Relaxed structures from a DFT study of In on Ir's site at the 1/2⟨110⟩ 60° dislocation in Ir (Fm-3m)

They can include metastable forms and reference structures, such as a clean host or a free molecule. Learned potentials proposed many of the starting structures, and made any amorphous part.

The defect in the dipole's cell (InIr629), relaxed in PBEsol with the first 417 atoms held:
630
Lattice="41.2196 0 -0.6772 1.2199 26.5685 0.7014 0 0 8.1259" pbc="T T T"
Ir 34.02 0.874 -0.262
Ir 29.19 1.041 -0.292
Ir 24.336 1.26 -0.314
Ir 38.848 0.854 -0.192
Ir 35.643 3.057 -0.193
Ir 30.854 3.17 -0.224
Ir 26.027 3.374 -0.24
Ir 32.51 5.323 -0.163
Ir 27.737 5.492 -0.171
Ir 22.82 5.698 -0.175
Ir 40.429 3.069 -0.131
Ir 37.247 5.254 -0.142
Ir 24.94 7.872 -0.109
Ir 20.484 8.04 -0.073
Ir 26.536 10.019 -0.053
Ir 16.011 7.983 0.024
Ir 21.998 10.23 -0.01
Ir 23.564 12.403 0.025
Ir 17.475 10.246 0.074
Ir 19.005 12.484 0.07
Ir 15.953 14.682 0.139
Ir 20.551 14.695 0.09
Ir 22.118 16.889 0.12
Ir 12.946 10.178 0.213
Ir 14.444 12.432 0.158
Ir 11.351 14.57 0.23
Ir 23.715 19.074 0.159
Ir 25.382 21.24 0.206
Ir 11.497 7.925 0.259
Ir 9.859 12.287 0.304
Ir 27.056 23.379 0.269
Ir 28.732 25.497 0.338
Ir 23.893 25.694 0.313
Ir 8.376 9.992 0.387
Ir 5.27 12.09 0.448
Ir 6.76 14.384 0.36
Ir 2.274 7.549 0.544
Ir 6.922 7.704 0.468
Ir 3.773 9.811 0.503
Ir 2.463 0.949 0.604
Ir 3.997 3.19 0.607
Ir 0.762 5.301 0.563
Ir 5.506 5.436 0.586
Ir 7.292 1.122 0.678
Ir 8.803 3.365 0.669
Ir 10.305 5.602 0.677
Ir 12.145 1.304 0.775
Ir 17.028 1.386 0.948
Ir 13.699 3.519 0.879
Ir 21.9 1.357 1.022
Ir 18.641 3.585 1.041
Ir 36.431 0.846 1.119
Ir 31.609 0.943 1.074
Ir 26.766 1.15 1.052
Ir 33.252 3.097 1.143
Ir 28.447 3.265 1.122
Ir 23.597 3.489 1.104
Ir 15.245 5.711 1.092
Ir 38.034 3.048 1.187
Ir 34.88 5.274 1.2
Ir 39.614 5.263 1.228
Ir 30.131 5.398 1.186
Ir 25.317 5.599 1.183
Ir 20.22 5.746 1.175
Ir 27.206 7.746 1.238
Ir 18.258 8.008 1.315
Ir 22.705 7.995 1.259
Ir 24.265 10.141 1.319
Ir 2.131 25.277 1.271
Ir 19.733 10.259 1.379
Ir 21.284 12.469 1.398
Ir 22.851 14.649 1.43
Ir 5.482 23.209 1.39
Ir 6.988 25.452 1.382
Ir 13.752 7.978 1.495
Ir 15.216 10.219 1.49
Ir 16.726 12.467 1.462
Ir 13.652 14.636 1.533
Ir 18.251 14.704 1.465
Ir 24.428 16.827 1.468
Ir 15.171 16.891 1.512
Ir 19.802 16.921 1.481
Ir 12.038 19.034 1.535
Ir 16.707 19.131 1.51
Ir 21.382 19.122 1.511
Ir 8.789 21.141 1.481
Ir 13.537 21.285 1.504
Ir 18.272 21.353 1.531
Ir 10.291 23.387 1.456
Ir 15.081 23.522 1.514
Ir 11.82 25.629 1.454
Ir 12.154 12.372 1.579
Ir 9.054 14.484 1.645
Ir 10.546 16.768 1.584
Ir 7.398 18.868 1.626
Ir 23.007 21.306 1.554
Ir 24.653 23.467 1.613
Ir 19.867 23.557 1.579
Ir 16.652 25.742 1.564
Ir 21.483 25.749 1.647
Ir 9.222 7.81 1.74
Ir 10.664 10.097 1.656
Ir 7.565 12.187 1.735
Ir 5.95 16.577 1.71
Ir 26.309 25.604 1.682
Ir 6.079 9.893 1.807
Ir 0.049 0.886 1.904
Ir 1.602 3.119 1.934
Ir 3.131 5.362 1.928
Ir 4.603 7.618 1.871
Ir 4.875 1.031 1.997
Ir 6.399 3.274 1.99
Ir 7.892 5.521 1.958
Ir 9.719 1.218 2.072
Ir 11.224 3.461 2.081
Ir 14.583 1.353 2.225
Ir 19.468 1.397 2.347
Ir 16.165 3.555 2.34
Ir 12.782 5.647 2.277
Ir 34.02 0.874 2.447
Ir 29.19 1.041 2.416
Ir 24.336 1.26 2.395
Ir 21.138 3.581 2.435
Ir 38.848 0.854 2.517
Ir 35.643 3.057 2.515
Ir 30.854 3.17 2.485
Ir 26.027 3.374 2.469
Ir 32.51 5.323 2.546
Ir 27.737 5.492 2.538
Ir 17.706 5.741 2.507
Ir 22.82 5.698 2.534
Ir 40.429 3.069 2.577
Ir 37.247 5.254 2.567
Ir 24.94 7.872 2.6
Ir 20.484 8.04 2.636
Ir 16.011 7.983 2.732
Ir 26.536 10.019 2.656
Ir 21.998 10.23 2.698
Ir 23.564 12.403 2.733
Ir 4.559 25.355 2.693
Ir 17.475 10.246 2.783
Ir 19.005 12.484 2.778
Ir 15.953 14.682 2.848
Ir 20.551 14.695 2.799
Ir 17.486 16.921 2.847
Ir 22.118 16.889 2.828
Ir 6.395 21.055 2.807
Ir 11.166 21.22 2.848
Ir 7.888 23.301 2.78
Ir 12.688 23.464 2.837
Ir 9.407 25.544 2.772
Ir 12.946 10.178 2.922
Ir 14.444 12.432 2.867
Ir 11.351 14.57 2.938
Ir 12.857 16.839 2.896
Ir 9.711 18.96 2.923
Ir 14.371 19.093 2.871
Ir 19.045 19.142 2.863
Ir 23.715 19.074 2.867
Ir 25.382 21.24 2.915
Ir 15.905 21.333 2.87
Ir 20.639 21.343 2.898
Ir 17.475 23.554 2.904
Ir 14.233 25.7 2.857
Ir 11.497 7.925 2.968
Ir 9.859 12.287 3.013
Ir 8.244 16.68 2.993
Ir 27.056 23.379 2.977
Ir 22.258 23.529 2.953
Ir 28.732 25.497 3.046
Ir 23.893 25.694 3.022
Ir 19.07 25.762 2.969
Ir 8.376 9.992 3.096
Ir 6.76 14.384 3.069
Ir 6.922 7.704 3.177
Ir 3.773 9.811 3.212
Ir 5.27 12.09 3.156
Ir 2.463 0.949 3.312
Ir 3.997 3.19 3.316
Ir 0.762 5.301 3.272
Ir 5.506 5.436 3.295
Ir 2.274 7.549 3.253
Ir 7.292 1.122 3.386
Ir 8.803 3.365 3.377
Ir 10.305 5.602 3.386
Ir 12.145 1.304 3.484
Ir 13.699 3.519 3.587
Ir 17.028 1.386 3.657
Ir 21.9 1.357 3.731
Ir 18.641 3.585 3.749
Ir 36.431 0.846 3.828
Ir 31.609 0.943 3.783
Ir 26.766 1.15 3.761
Ir 28.447 3.265 3.831
Ir 23.597 3.489 3.813
Ir 15.245 5.711 3.801
Ir 38.034 3.048 3.895
Ir 33.252 3.097 3.852
Ir 34.88 5.274 3.908
Ir 39.614 5.263 3.937
Ir 30.131 5.398 3.894
Ir 25.317 5.599 3.892
Ir 20.22 5.746 3.883
Ir 27.206 7.746 3.947
Ir 18.258 8.008 4.023
Ir 22.705 7.995 3.968
Ir 24.265 10.141 4.028
Ir 2.131 25.277 3.98
Ir 19.733 10.259 4.088
Ir 21.284 12.469 4.106
Ir 22.851 14.649 4.139
Ir 5.482 23.209 4.098
Ir 6.988 25.452 4.091
Ir 13.752 7.978 4.203
Ir 15.216 10.219 4.199
Ir 16.726 12.467 4.17
Ir 13.652 14.636 4.241
Ir 18.251 14.704 4.174
Ir 24.428 16.827 4.177
Ir 15.171 16.891 4.221
Ir 19.802 16.921 4.19
Ir 12.038 19.034 4.244
Ir 16.707 19.132 4.218
Ir 21.382 19.122 4.219
Ir 8.789 21.141 4.19
Ir 13.537 21.285 4.213
Ir 18.272 21.353 4.239
Ir 10.291 23.387 4.164
Ir 15.081 23.522 4.222
Ir 11.82 25.629 4.163
Ir 12.154 12.372 4.288
Ir 10.546 16.768 4.292
Ir 7.398 18.868 4.335
Ir 23.007 21.306 4.263
Ir 24.653 23.467 4.322
Ir 19.867 23.557 4.287
Ir 16.652 25.742 4.273
Ir 9.222 7.81 4.449
Ir 10.664 10.097 4.365
Ir 7.565 12.187 4.444
Ir 9.054 14.484 4.353
Ir 5.95 16.577 4.419
Ir 26.309 25.604 4.39
Ir 21.483 25.749 4.355
Ir 6.079 9.893 4.516
Ir 0.049 0.886 4.613
Ir 1.602 3.119 4.642
Ir 3.131 5.362 4.637
Ir 4.603 7.618 4.579
Ir 4.875 1.031 4.705
Ir 6.399 3.274 4.699
Ir 7.892 5.521 4.667
Ir 9.719 1.218 4.78
Ir 11.224 3.461 4.79
Ir 14.583 1.353 4.933
Ir 16.165 3.555 5.048
Ir 12.782 5.647 4.985
Ir 29.19 1.041 5.125
Ir 24.336 1.26 5.103
Ir 19.468 1.397 5.056
Ir 21.138 3.581 5.144
Ir 34.02 0.874 5.156
Ir 38.848 0.854 5.226
Ir 35.643 3.057 5.224
Ir 30.854 3.17 5.194
Ir 26.027 3.374 5.178
Ir 27.737 5.492 5.246
Ir 17.706 5.741 5.216
Ir 22.82 5.698 5.243
Ir 40.429 3.069 5.286
Ir 32.51 5.323 5.254
Ir 37.247 5.254 5.275
Ir 24.94 7.872 5.308
Ir 20.484 8.04 5.344
Ir 16.011 7.983 5.441
Ir 26.536 10.019 5.365
Ir 21.998 10.23 5.407
Ir 23.564 12.403 5.442
Ir 4.559 25.355 5.402
Ir 17.475 10.246 5.492
Ir 19.005 12.484 5.487
Ir 20.551 14.695 5.508
Ir 22.118 16.889 5.537
Ir 6.395 21.055 5.516
Ir 7.888 23.301 5.489
Ir 12.688 23.464 5.546
Ir 9.407 25.544 5.481
Ir 12.946 10.178 5.63
Ir 14.444 12.432 5.576
Ir 11.351 14.57 5.647
Ir 15.953 14.682 5.556
Ir 12.857 16.839 5.605
Ir 17.486 16.921 5.556
Ir 9.711 18.96 5.631
Ir 14.371 19.093 5.58
Ir 19.045 19.142 5.572
Ir 23.715 19.074 5.576
Ir 11.166 21.22 5.557
Ir 25.382 21.24 5.623
Ir 15.905 21.333 5.579
Ir 20.639 21.343 5.607
Ir 17.475 23.554 5.613
Ir 14.233 25.7 5.565
Ir 11.497 7.925 5.676
Ir 9.859 12.287 5.722
Ir 8.244 16.68 5.702
Ir 27.056 23.379 5.686
Ir 22.258 23.529 5.662
Ir 23.893 25.694 5.73
Ir 19.07 25.762 5.678
Ir 8.376 9.992 5.804
Ir 6.76 14.384 5.778
Ir 28.732 25.497 5.755
Ir 6.922 7.704 5.885
Ir 3.773 9.811 5.921
Ir 5.27 12.09 5.865
Ir 2.463 0.949 6.021
Ir 3.997 3.19 6.024
Ir 0.762 5.301 5.981
Ir 5.506 5.436 6.003
Ir 2.274 7.549 5.961
Ir 7.292 1.122 6.095
Ir 8.803 3.365 6.086
Ir 10.305 5.602 6.094
Ir 12.145 1.304 6.192
Ir 13.699 3.519 6.296
Ir 17.028 1.386 6.366
Ir 21.9 1.357 6.439
Ir 36.431 0.846 6.537
Ir 31.609 0.943 6.492
Ir 26.766 1.15 6.47
Ir 28.447 3.265 6.539
Ir 23.597 3.489 6.521
Ir 18.641 3.585 6.458
Ir 15.245 5.711 6.509
Ir 38.034 3.048 6.604
Ir 33.252 3.097 6.561
Ir 34.88 5.274 6.617
Ir 39.614 5.263 6.645
Ir 30.131 5.398 6.603
Ir 25.317 5.599 6.6
Ir 20.22 5.746 6.592
Ir 27.206 7.746 6.655
Ir 18.258 8.008 6.732
Ir 22.705 7.995 6.677
Ir 24.265 10.141 6.737
Ir 2.131 25.277 6.689
Ir 19.733 10.259 6.796
Ir 21.284 12.469 6.815
Ir 22.851 14.649 6.848
Ir 5.482 23.209 6.807
Ir 6.988 25.452 6.799
Ir 13.752 7.978 6.912
Ir 15.216 10.219 6.908
Ir 16.726 12.467 6.879
Ir 18.251 14.704 6.882
Ir 24.428 16.827 6.886
Ir 15.171 16.891 6.929
Ir 19.802 16.921 6.899
Ir 16.707 19.132 6.927
Ir 21.382 19.122 6.928
Ir 8.789 21.141 6.899
Ir 13.537 21.285 6.922
Ir 18.272 21.353 6.948
Ir 10.291 23.387 6.873
Ir 15.081 23.522 6.931
Ir 11.82 25.629 6.871
Ir 12.154 12.372 6.997
Ir 13.652 14.636 6.95
Ir 10.546 16.768 7.001
Ir 7.398 18.868 7.043
Ir 12.038 19.034 6.952
Ir 23.007 21.306 6.971
Ir 24.653 23.467 7.03
Ir 19.867 23.557 6.996
Ir 16.652 25.742 6.982
Ir 10.664 10.097 7.074
Ir 9.054 14.484 7.062
Ir 5.95 16.577 7.128
Ir 26.309 25.604 7.099
Ir 21.483 25.749 7.064
Ir 9.222 7.81 7.158
Ir 6.079 9.893 7.224
Ir 7.565 12.187 7.153
Ir 0.049 0.886 7.322
Ir 3.131 5.362 7.346
Ir 4.603 7.618 7.288
Ir 4.875 1.031 7.414
Ir 1.602 3.119 7.351
Ir 6.399 3.274 7.407
Ir 7.892 5.521 7.376
Ir 9.719 1.218 7.489
Ir 11.224 3.461 7.498
Ir 14.583 1.353 7.642
Ir 12.782 5.647 7.694
Ir 19.468 1.397 7.765
Ir 16.165 3.555 7.757
Ir 21.138 3.581 7.852
Ir 17.706 5.741 7.925
Ir 4.559 25.355 8.11
Ir 6.395 21.055 8.225
Ir 7.888 23.301 8.198
Ir 9.407 25.544 8.19
Ir 12.857 16.839 8.313
Ir 17.486 16.921 8.265
Ir 9.711 18.96 8.34
Ir 14.371 19.093 8.289
Ir 19.045 19.142 8.28
Ir 11.166 21.22 8.266
Ir 15.905 21.333 8.287
Ir 20.639 21.343 8.316
Ir 12.688 23.464 8.254
Ir 17.475 23.554 8.321
Ir 14.233 25.7 8.274
Ir 8.244 16.68 8.411
Ir 22.258 23.529 8.371
Ir 19.07 25.762 8.387
Ir 34.147 7.497 -0.119
Ir 38.823 7.466 -0.116
Ir 29.501 7.639 -0.12
Ir 35.733 9.69 -0.086
Ir 40.367 9.701 -0.112
Ir 31.114 9.81 -0.073
Ir 37.292 11.895 -0.067
Ir 38.814 14.142 -0.055
Ir 40.341 16.381 -0.076
Ir 41.806 18.629 -0.054
Ir 32.684 11.963 -0.035
Ir 28.116 12.18 -0.007
Ir 34.248 14.111 -0.002
Ir 29.706 14.347 0.035
In 35.819 16.36 0.025
Ir 25.144 14.57 0.064
Ir 31.281 16.504 0.083
Ir 26.725 16.74 0.108
Ir 32.857 18.634 0.141
Ir 37.317 18.666 0.106
Ir 28.336 18.902 0.159
Ir 35.251 20.891 0.22
Ir 30.179 21.047 0.212
Ir 40.243 20.887 0.269
Ir 36.842 23.031 0.343
Ir 31.898 23.156 0.288
Ir 3.664 16.477 0.446
Ir 38.469 25.219 0.428
Ir 33.594 25.284 0.365
Ir 2.172 14.21 0.515
Ir 41.782 23.076 0.463
Ir 0.671 11.952 0.551
Ir 36.484 7.467 1.238
Ir 41.159 7.495 1.234
Ir 31.817 7.555 1.234
Ir 33.419 9.728 1.277
Ir 38.053 9.674 1.256
Ir 28.817 9.902 1.288
Ir 34.99 11.914 1.309
Ir 39.59 11.914 1.262
Ir 30.398 12.071 1.335
Ir 36.55 14.083 1.346
Ir 41.103 14.16 1.252
Ir 38.104 16.366 1.348
Ir 3.972 20.986 1.343
Ir 25.84 12.299 1.362
Ir 31.983 14.235 1.373
Ir 27.428 14.464 1.405
Ir 33.522 16.411 1.444
Ir 39.555 18.622 1.401
Ir 29.005 16.629 1.452
Ir 35.059 18.644 1.517
Ir 30.611 18.783 1.509
Ir 26.034 19 1.514
Ir 32.649 20.935 1.569
Ir 37.78 20.876 1.601
Ir 27.77 21.152 1.566
Ir 29.472 23.273 1.632
Ir 39.324 23.047 1.742
Ir 34.338 23.06 1.659
Ir 36.028 25.223 1.745
Ir 31.159 25.386 1.704
Ir 4.466 14.287 1.794
Ir 40.912 25.245 1.845
Ir 1.462 9.746 1.894
Ir 2.972 12.011 1.859
Ir 1.391 16.411 1.883
Ir 2.84 18.654 1.853
Ir 1.478 20.937 2.418
Ir 34.147 7.497 2.59
Ir 38.823 7.466 2.594
Ir 29.501 7.64 2.589
Ir 35.733 9.684 2.622
Ir 40.368 9.699 2.596
Ir 31.112 9.807 2.636
Ir 37.296 11.883 2.645
Ir 40.353 16.378 2.631
Ir 32.691 11.979 2.675
Ir 28.116 12.18 2.701
Ir 38.823 14.135 2.652
Ir 34.266 14.16 2.704
Ir 29.704 14.345 2.744
Ir 41.809 18.633 2.656
Ir 3.046 23.115 2.665
Ir 25.145 14.57 2.773
Ir 35.815 16.364 2.763
Ir 31.269 16.508 2.798
Ir 26.724 16.74 2.818
Ir 37.307 18.576 2.788
Ir 32.841 18.643 2.862
Ir 28.334 18.902 2.867
Ir 35.244 20.91 2.941
Ir 30.18 21.048 2.921
Ir 40.24 20.883 2.981
Ir 31.898 23.158 2.997
Ir 5.107 18.754 3.08
Ir 36.847 23.033 3.053
Ir 38.468 25.219 3.136
Ir 33.593 25.286 3.073
Ir 2.174 14.21 3.222
Ir 3.666 16.476 3.154
Ir 41.78 23.074 3.172
Ir 0.672 11.951 3.259
Ir 36.485 7.465 3.946
Ir 41.16 7.496 3.943
Ir 31.818 7.556 3.943
Ir 33.42 9.734 3.984
Ir 38.05 9.687 3.966
Ir 28.817 9.904 3.997
Ir 34.992 11.921 4.014
Ir 39.596 11.913 3.97
Ir 30.399 12.072 4.042
Ir 36.545 14.125 4.037
Ir 41.108 14.153 3.959
Ir 38.086 16.356 4.042
Ir 25.84 12.299 4.071
Ir 31.983 14.236 4.083
Ir 27.427 14.466 4.114
Ir 33.551 16.406 4.127
Ir 39.547 18.619 4.109
Ir 3.973 20.984 4.052
Ir 29.016 16.628 4.162
Ir 35.078 18.602 4.192
Ir 30.603 18.786 4.22
Ir 26.034 19.001 4.223
Ir 32.663 20.944 4.278
Ir 37.769 20.86 4.295
Ir 27.771 21.152 4.274
Ir 29.472 23.273 4.341
Ir 39.32 23.045 4.449
Ir 34.347 23.063 4.367
Ir 31.159 25.385 4.413
Ir 4.466 14.286 4.502
Ir 36.028 25.225 4.454
Ir 1.462 9.747 4.603
Ir 2.972 12.011 4.568
Ir 1.379 16.41 4.595
Ir 2.842 18.65 4.56
Ir 40.908 25.242 4.554
Ir 1.479 20.936 5.126
Ir 34.147 7.497 5.298
Ir 38.822 7.466 5.3
Ir 29.501 7.64 5.297
Ir 35.733 9.685 5.331
Ir 40.368 9.7 5.305
Ir 31.112 9.807 5.343
Ir 37.298 11.88 5.34
Ir 40.356 16.374 5.331
Ir 32.691 11.979 5.384
Ir 28.116 12.18 5.41
Ir 38.828 14.129 5.354
Ir 34.265 14.161 5.424
Ir 35.826 16.353 5.414
Ir 41.805 18.631 5.366
Ir 3.047 23.114 5.374
Ir 29.703 14.344 5.453
Ir 25.144 14.57 5.482
Ir 31.271 16.507 5.5
Ir 26.724 16.74 5.525
Ir 37.302 18.58 5.527
Ir 32.848 18.642 5.556
Ir 28.333 18.902 5.578
Ir 35.234 20.911 5.64
Ir 30.18 21.047 5.629
Ir 40.241 20.884 5.688
Ir 31.898 23.158 5.705
Ir 5.106 18.754 5.789
Ir 36.839 23.032 5.757
Ir 38.464 25.219 5.845
Ir 33.593 25.285 5.783
Ir 2.174 14.21 5.932
Ir 3.665 16.475 5.861
Ir 41.783 23.075 5.88
Ir 0.671 11.951 5.97
Ir 36.484 7.466 6.655
Ir 41.159 7.496 6.652
Ir 31.816 7.555 6.651
Ir 33.419 9.73 6.69
Ir 38.052 9.675 6.676
Ir 28.817 9.902 6.706
Ir 34.991 11.915 6.721
Ir 39.59 11.913 6.681
Ir 30.397 12.071 6.75
Ir 36.557 14.072 6.715
Ir 41.103 14.16 6.671
Ir 38.112 16.351 6.722
Ir 25.84 12.299 6.78
Ir 31.982 14.234 6.792
Ir 27.428 14.464 6.823
Ir 33.525 16.401 6.817
Ir 39.548 18.618 6.817
Ir 3.973 20.985 6.76
Ir 29.005 16.63 6.871
Ir 35.072 18.641 6.889
Ir 30.612 18.783 6.927
Ir 26.033 19.001 6.932
Ir 32.647 20.936 6.986
Ir 37.783 20.887 6.988
Ir 27.77 21.152 6.983
Ir 29.472 23.273 7.049
Ir 34.337 23.059 7.081
Ir 31.16 25.386 7.121
Ir 4.466 14.287 7.211
Ir 39.327 23.05 7.159
Ir 36.027 25.222 7.163
Ir 1.462 9.746 7.311
Ir 2.972 12.011 7.277
Ir 1.39 16.411 7.303
Ir 2.841 18.653 7.268
Ir 40.912 25.245 7.262
Ir 1.48 20.936 7.835
Ir 3.047 23.115 8.082
Ir 5.106 18.754 8.497
